Formula	Symmetry	Case	Theory	Remark	Result
m-hafnium oxide	-	(W_Hf–H_i) defect complex, net spin 2 μB at charge -1 and 1 μB at charge -2, in a metastable form at charge -2	HSE	from an extrapolated curve; such barriers missed their lab check, and real ones can be far lower	ΔE_b for electron capture, q = -1 (classical, from potential energy curves along the configuration coordinate) 0.21 eV; electron capture barrier from Marcus theory (initial charge state -1) 0.22 eV
4H-silicon carbide	-	(As_Si–Va_Si) defect complex, on the quasi-cubic site of Si and the quasi-cubic site of Si, net spin 2 μB at charge -1 and 1 μB at charge -2	r²SCAN	the spin is unsure; from an extrapolated curve; such barriers missed their lab check, and real ones can be far lower	ΔE_b for electron capture, q = -1 (classical, from potential energy curves along the configuration coordinate) 0.16 eV
m-zirconia	-	point defect C_O, on the O site with 3 Zr neighbours at a mean 2.09 Å, net spin 1 μB at charge +3 and 2 μB at charge +2	r²SCAN	it has rearranged away from the named sites; one charge is never the lowest (negative U); the spin is unsure; one vibration describes it poorly; the host also self-traps holes; from an extrapolated curve; such barriers missed their lab check, and real ones can be far lower	classical activation energy for hole capture at charge +2, from the CC diagram 0.10 eV; Marcus hole-capture barrier, q = +2 0.01 eV
anatase TiO2	I41/amd	Co on Ti's site, net spin 2 μB at charge +1 and 1 μB at charge 0	r²SCAN	the same atoms are lower as another defect; from an extrapolated curve; such barriers missed their lab check, and real ones can be far lower	ΔE_b for electron capture, q = +1 (classical, from potential energy curves along the configuration coordinate) 0.48 eV
β-gallium oxide	C2/m, #12	point defect Bi_Ga, on the Ga site with 6 O neighbours at a mean 2.00 Å, net spin 0 μB at charge +2 and 1 μB at charge +1	HISS	the host also self-traps holes; such barriers missed their lab check, and real ones can be far lower	classical activation energy for hole capture at charge +1, from the CC diagram 0.41 eV; Marcus hole-capture barrier, q = +1 0.32 eV